Computed values

Within MACE-MPA-0 (machine-learned potential), Co4Ni3Ag intermetallic (P-4m2, #115) (remark: without LO-TO splitting) is found to have a highest optical phonon frequency at Γ of 245 cm⁻¹.
Rb3VSeTe3 (R3m, #160) was studied in TASK, where its me* equals 1.62 m_e.